Calculated properties

1. SrMnF₆ (space group #166), (11-20) facet, film thickness 7.1 Å: PBEsol+U largest atomic spin magnetic moment 2.836 μB